Computed values

According to r2SCAN+D3(BJ)-ATM, the (10-10) surface of LaYO3 (R32) (5.2 Å film) (remark: doubtful: it includes the strain energy of another functional's geometry) has a surface energy of 1.3 J m⁻².

At the PBEsol level, the (100) YSc4N5 surface (C2/m) (4.6 Å film) shows a surface energy of 3.3 J m⁻².